Simulation summary

As2 Cr3 Fe3 Ge1 [P-62m, #189] by HISS → computed bandgap energy 0.00 eV
Cr3 V1 [Cmcm, #63] by WC → electronic density of states near the Fermi level (within about 0.2 eV) 0.558 states/eV per atom
Al1 Rh2 Sc3 [P4/mmm, #123], Rh_Sc⁰ center (next to 4 Al, 4 Rh and 6 Sc), vs. pure elements, 24 atoms/cell by PBEsol → defect formation energy 0.54 eV
Cd6 S2 Se3 Te1 [P3m1, #156], Ag_Cd center (site 3 of 6), 1/24 substitution by AK13 → computed widest gap in the density of states around E_F 1.679 eV, computed energy of the lowest unoccupied state relative to the highest occupied state 0.000 eV